How well do first-principles methods describe Cd2ZrF8·6H2O (C2/c)?

Density. Calculations give 3.52 g/cm³ with r2SCAN+rVV10. Experiment gives 3.3 g/cm³.